Computed values

DFT-r2SCAN predicts that InPtPdY (P-6m2) has an ε2^inter(0.5 eV) of 97, an ε2^inter(0.75 eV) of 47, an ε2^inter(1 eV) of 25, an ε2^inter(1.25 eV) of 19, an ε2^inter(1.5 eV) of 13 and an ε2^inter(2 eV) of 8.9. DFT-r2SCAN predicts that PtSc6As2 (P-62m) has an ε2^inter(3 eV) of 9.0 and an ε2^inter(5 eV) of 9.0. DFT-r2SCAN gives Ca2MgAu3Ge4 (P-4m2) an ε2^inter(0.5 eV) of 65, an ε2^inter(0.75 eV) of 41, an ε2^inter(1 eV) of 26, an ε2^inter(1.25 eV) of 25, an ε2^inter(1.5 eV) of 12 and an ε2^inter(2 eV) of 13. DFT-r2SCAN predicts that GaTa2Hf (Cmcm) has an ε2^inter(0.5 eV) of 86, an ε2^inter(0.75 eV) of 53, an ε2^inter(1 eV) of 30, an ε2^inter(1.25 eV) of 23, an ε2^inter(1.5 eV) of 27 and an ε2^inter(2 eV) of 18.